compound  space group  case  method  remark  DOS near E_F (about ±0.4 eV) [states/eV per atom]
zirconium tungsten sulfide ZrWS4  Pc  antimony dopant on a sulfur site (next to 5 S, 2 W and 2 Zr), dopant: Sb, 12.5%  r2SCAN  -  0.460
MAX-phase Ti2CGa  -  lead dopant on a gallium site, dopant: Pb, 12.5%  PBE  -  0.370
pyrite-type palladium diselenide  -  -  LAK  doubtful: the average over energy may be far from the value at the Fermi level itself, and can even change the other way  0.542
Zr2AlC MAX phase  -  neutral zirconium-on-aluminum antisite defect, calculated in a cell of 32 atoms  r2SCAN  -  0.448